First-principles data

amorphous In-Ga-O with In:Ga = 1:1, O atom (bonded to 3 Ga; 3.95 Å from the defect) at interstitial H (charge +1; as a hydroxyl; nearest metals Ga at 2.4 Å, Ga at 2.4 Å, In at 2.8 Å, In at 2.9 Å and Ga at 3.0 Å)
functional: LAK on r2SCAN geometries
remark: such values missed their lab check; a learned potential made the glass; includes a lasting rearrangement of the glass
quadrupole coupling C_Q of ¹⁷O: 4.72 MHz

α-cristobalite SiO2(101) slab bearing 4.9 single silanols (≡Si-OH) per square nanometer of surface, band of the C-C stretch of CH2 bonded to two C (mixed with the bend of CH bonded to two C and Ir; the 4th highest in wavenumber of 4 such; one mode per cell) at the reacting site after the step O-H* + Ir(EtCp)(cod) → O-Ir(cod)* + EtCpH (cod = 1,5-cyclooctadiene), 1.6 nm² supercell
functional: DFT-PBEsol
remark: such values missed their lab check in r2SCAN+rVV10; another conformer than in r2SCAN+rVV10; the product may have lower forms
harmonic wavenumber: 787 cm-1

gas-phase dissociative electron attachment e⁻ + AsCl2(OiPr) → AsCl(OiPr) + Cl⁻
functional: B2GP-PLYP-D3(BJ)//ωB97X-D3(BJ)
remark: not checked against measurements
thermochemical threshold energy at 0 K: -0.15 eV

Y-doped Σ9 (221)[1-10] symmetric tilt grain boundary in bcc Mo, Mo substitutional site, 2.3 Å off the boundary plane, 1 solute/0.89 nm²
functional: DFT-r2SCAN
remark: this method missed its lab check
segregation energy from a substitutional site in bulk Mo (negative if bound): -0.94 eV